Calculated properties

At the r2SCAN + Landauer transport level, the C-decorated Σ9 (221)[1-10] symmetric tilt grain boundary in fcc Cu (interstitial, 2.61 solute atoms per nm²) (remark: this method missed its lab check on pure metals' clean boundaries) shows a ΔRA relative to the clean boundary of 0.158 fΩ m², an area-specific resistance of 0.407 fΩ m², a mean electron reflection probability of 31.7 % and a G/A (Landauer) of 0.7789 ×10¹⁵ S/m².